DFT results

With DFT (r2SCAN), we obtain for Nb14MoRu in Cmmm a real part of the dielectric function at 633 nm of -5.6 and an imaginary part of the dielectric function at 633 nm of 26.
Calculations on Se1 Sn3 Te2 in Immm with r2SCAN+rVV10 yield a real part of the dielectric function at 633 nm of -12 and an imaginary part of the dielectric function at 633 nm of 57.
Calculations on C1 Sb1 Ti1 Zr1 in P-6m2 with DFT (r2SCAN) yield a real part of the dielectric function at 633 nm of -2.5 and an imaginary part of the dielectric function at 633 nm of 20.
Calculations on Ca3 Ga9 Ge2 in Immm with DFT (r2SCAN) yield a real part of the dielectric function at 633 nm of -7.8 and an imaginary part of the dielectric function at 633 nm of 25.
Calculations on Ga1 Ir2 Zn3 in C2/c with DFT (r2SCAN) yield a real part of the dielectric function at 633 nm of -2.0 and an imaginary part of the dielectric function at 633 nm of 12.
With DFT (r2SCAN), we obtain for Ge4 Ta3 Ti3 in Amm2 a real part of the dielectric function at 633 nm of 2.4 and an imaginary part of the dielectric function at 633 nm of 19.
Calculations on Ge3 La2 Rh4 Ti1 in P-4m2 with DFT (r2SCAN) yield a real part of the dielectric function at 633 nm of 8.2 and an imaginary part of the dielectric function at 633 nm of 18.
Calculations on Al5 Ba1 Y4 in P4/mmm with DFT (r2SCAN) yield a real part of the dielectric function at 633 nm of -2.3 and an imaginary part of the dielectric function at 633 nm of 27.
Calculations on Ag2 Br9 Ca1 Cs3 in P-3m1 with r2SCAN+rVV10 yield a real part of the dielectric function at 633 nm of 0.29 and an imaginary part of the dielectric function at 633 nm of 3.2.
With DFT (r2SCAN), we obtain for Mn1 Nb2 Ta1 in I4/mmm a real part of the dielectric function at 633 nm of -0.63 and an imaginary part of the dielectric function at 633 nm of 26.
With DFT (r2SCAN), we obtain for Sc6PtCu5 in Cmmm a real part of the dielectric function at 633 nm of -4.1 and an imaginary part of the dielectric function at 633 nm of 7.5.
Calculations on Cu1 Pt1 Ti2 in P4/mmm with DFT (r2SCAN) yield a real part of the dielectric function at 633 nm of -5.6 and an imaginary part of the dielectric function at 633 nm of 15.
Calculations on Au1 Ge4 Na3 in Pmmn with DFT (r2SCAN) yield a real part of the dielectric function at 633 nm of 4.5 and an imaginary part of the dielectric function at 633 nm of 12.
With DFT (r2SCAN), we obtain for As6 La4 Rh7 in Im-3m a real part of the dielectric function at 633 nm of -1.8 and an imaginary part of the dielectric function at 633 nm of 16.
With DFT (r2SCAN), we obtain for Al1 Au1 Pt2 in P4/mmm a real part of the dielectric function at 633 nm of -9.8 and an imaginary part of the dielectric function at 633 nm of 17.
Calculations on Ba2MgPt4Sn3 in P-4m2 with DFT (r2SCAN) yield a real part of the dielectric function at 633 nm of -4.9 and an imaginary part of the dielectric function at 633 nm of 14.
With DFT (r2SCAN), we obtain for Ge1 Hf1 Pd6 in Cmmm a real part of the dielectric function at 633 nm of 4.8 and an imaginary part of the dielectric function at 633 nm of 29.
With DFT (r2SCAN), we obtain for Ag5 Mg1 in C2/m a real part of the dielectric function at 633 nm of -18 and an imaginary part of the dielectric function at 633 nm of 2.2.
With DFT (r2SCAN), we obtain for Ag3 Ga3 In1 in P6_3/mmc a real part of the dielectric function at 633 nm of -30 and an imaginary part of the dielectric function at 633 nm of 17.
Calculations on In2 Mg8 Sb1 in C2/m with DFT (r2SCAN) yield a real part of the dielectric function at 633 nm of -24 and an imaginary part of the dielectric function at 633 nm of 21.
With DFT (r2SCAN), we obtain for Au5 Cd1 Li2 in I4/mmm a real part of the dielectric function at 633 nm of -14 and an imaginary part of the dielectric function at 633 nm of 5.7.
With DFT (r2SCAN), we obtain for Ba1 In5 in Cmmm a real part of the dielectric function at 633 nm of -25 and an imaginary part of the dielectric function at 633 nm of 21.
Calculations on Cu2 Ti1 Zr1 in P4/mmm with DFT (r2SCAN) yield a real part of the dielectric function at 633 nm of -2.3 and an imaginary part of the dielectric function at 633 nm of 17.
With DFT (r2SCAN), we obtain for Mg2 Pd3 Sn3 in P6_3/mcm a real part of the dielectric function at 633 nm of -9.1 and an imaginary part of the dielectric function at 633 nm of 24.